Calculated properties

CrInTe3 (space group P2_1/m) by r²SCAN+rVV10 → cell volume per atom 29.2 Å³/atom